Crystal  Space group  observed  Method  Result
2H-SiC  P63mc  electronic permittivity 6.51 (2H, in the basal plane)  PBE  ⟨ε_∞⟩ 7.019
CoZr3O4F6  Fm-3m  -  PBE+U  formation energy per atom -3.53 eV atom⁻¹